Calculated properties

1. Pa2NiPTe [P63/mmc]: r2SCAN density 10.57 g/cc, formation energy with respect to competing phases 23 meV per atom, cohesive energy per atom 5.63 eV/atom, N(E_F) 0.88 per eV per atom
2. Al₂ScGd [P4/mmm]: r2SCAN shear modulus of elasticity 40 GPa, E 100 GPa